[DFT (r2SCAN)] TlGeAsO₆ (P312): nearest neighbours (As–O) = 1.83 Å, nearest neighbours (Ge–O) = 1.88 Å, nearest neighbours (Tl–O) = 2.28 Å
[DFT (r2SCAN)] HfZrS (P3m1): bulk modulus = 133 GPa
[r²SCAN+rVV10] C15H12N2O (P-1): formation energy = 0.0 eV per atom
[r²SCAN+U] Na2NpBr6 (P42/mnm): mean Bader charge (Na) = 0.88 e, mean Bader charge (Np) = 2.20 e, mean Bader charge (Br) = -0.66 e
[DFT (r2SCAN)] Sc₂Ti₂SbAs (I4mm): sizes of spin moments (with spin-orbit coupling, Ti) = 0.71 μB
[DFT (r2SCAN)] Sc₃Au₄Zn₂ (Amm2): resistivity times mean free path along worst axis = 28.4 ×10⁻¹⁶ Ω m²
[DFT (r2SCAN)] PuRh3 (Pm-3m): largest spin moment within a sphere = 4.03 μB
[r²SCAN + SOC] C₈H₈INO₄S (P-1): valence spin splitting = 0.00 meV, valence spin splitting coefficient α = 0.00 eV Å, conduction spin splitting = 0.00 meV, conduction spin splitting coefficient α = 0.00 eV Å
[DFT (r2SCAN)] Na₂HfSi₂O₇ (P-1): formation energy = -3.0 eV per atom
[DFT (r2SCAN)] Gd₃ZnAlS₇ (P6₃): elastic constant (C11) = 107 GPa, elastic constant (C12) = 27.2 GPa, elastic constant (C13) = 41.9 GPa, elastic constant (C33) = 80.7 GPa, elastic constant (C44) = 33.1 GPa
[DFT (r2SCAN)] ordered ScSb₀.₇₅P₀.₂₅ (Cmmm), antimony-121 Mössbauer spectra: mean isomer shift against InSb = 1.22 mm/s
[DFT (r2SCAN)] In₅Ga₄Bi₂ (C2/m): nearest neighbours (Ga–Ga) = 2.54 Å, nearest neighbours (In–Ga) = 2.77 Å, nearest neighbours (Ga–Bi) = 3.01 Å, nearest neighbours (In–In) = 3.09 Å
[r²SCAN+rVV10] LaBiCl₆ (C2/m): volume = 31 Å³ per atom
[DFT (r2SCAN)] ScRhPtIn (I-4m2): electrons per atom (filled shells, Sc 3d) = 1.8, band centre from the Fermi level (filled shells, Sc 3d) = -2.85 eV, electrons per atom (filled shells, Rh 4d) = 8.5, band centre from the Fermi level (filled shells, Rh 4d) = -2.49 eV, electrons per atom (filled shells, Pt 5d) = 9.0, band centre from the Fermi level (filled shells, Pt 5d) = -3.84 eV
[DFT (r2SCAN)] Ca₂SiO₃(OH)₂ (Pbca): mean Bader charge (Ca) = 1.63 e, mean Bader charge (H) = 0.60 e, mean Bader charge (Si) = 3.30 e, mean Bader charge (O) = -1.55 e
[DFT (r2SCAN)] Ba₆Zn₅ (Immm): formation energy = -0.1 eV per atom
[DFT (r2SCAN)] KNa₄CuO₂S (P4/mmm): field gradient Vzz (K) = -2.60 ×10²¹ V/m², field gradient's asymmetry (K) = 0.00, quadrupole coupling size (K) = 3.80 MHz, highest NQR line (K) = 1.90 MHz, field gradient Vzz (Na) = -2.91 ×10²¹ V/m², field gradient's asymmetry (Na) = 0.11
[r²SCAN+rVV10] Tl₃BSe₂S (P2₁/m): electrons per atom (filled shells, S 3p) = 4.5, band centre from the valence band top (filled shells, S 3p) = -2.80 eV
[r²SCAN+U] Cs₂BiCu₃F₁₂ (R-3m): volume = 17 Å³ per atom
[DFT (r2SCAN)] Y2RuCu (P4/mmm): volume = 20 Å³ per atom
[DFT (r2SCAN)] Sc2SnO (Pnma): plasma frequency = 2.41 eV, rms Fermi velocity = 3.12 ×10⁵ m/s, resistivity times mean free path = 32.6 ×10⁻¹⁶ Ω m², lowest plasma frequency = 1.37 eV, highest plasma frequency = 3.59 eV, resistivity times mean free path along best axis = 18.6 ×10⁻¹⁶ Ω m²
[DFT (r2SCAN)] BiGeF₇ (P2₁): elastic constant (C44) = 24.9 GPa, elastic constant (C55) = 29.6 GPa, elastic constant (C66) = 62.6 GPa, elastic constant (C15) = 7.7 GPa, elastic constant (C25) = 8.7 GPa, elastic constant (C35) = -5.9 GPa
[r²SCAN+rVV10] C4H3CuI2N2 (P21/c): elastic constant (C11) = 20.3 GPa, elastic constant (C12) = 11.1 GPa, elastic constant (C13) = 9.5 GPa, elastic constant (C22) = 25.5 GPa, elastic constant (C23) = 18.5 GPa, elastic constant (C33) = 109 GPa
[DFT (r2SCAN)] Sr₃Zn₃Al₈ (Immm): elastic constant (C44) = 47.0 GPa, elastic constant (C55) = 35.6 GPa, elastic constant (C66) = 45.2 GPa